[B2GP-PLYP-D3(BJ)//ωB97X-D3(BJ)] the gas-phase dissociative ionization e⁻ + Mo(CO)4(CNMe) → Mo(CO)3(CNMe)⁺ + CO + 2 e⁻, CNMe: methyl isocyanide (remark: not checked against measurements): thermochemical threshold energy at 0 K = 9.09 eV
[transition-state theory on rev-vdW-DF2//r2SCAN+rVV10 (no better than guessing on published processes)] clean ruthenium (0001) versus OH-terminated amorphous HfO2 (6.7 OH/nm²), initial uptake of HfCl4 after the inhibitor C6H6 (100 Pa; a full layer wherever it stays), gas-phase precursor at a pressure of 10 Pa (remark: this method missed its lab check on sticking probabilities; first steps on ideal surfaces, not a film's selectivity; one patch of a glass that a learned potential made; the limits are for a further step that takes 1 s or no time; this approach missed its lab check on selectivity; uptake on HfO2 may be too high; uptake on Ru(0001) is rough): lower limit of log10 of the uptake rate on Ru(0001) over that on HfO2 (150 °C) = -17.8, upper limit of log10 of the uptake rate on Ru(0001) over that on HfO2 (150 °C) = -10.6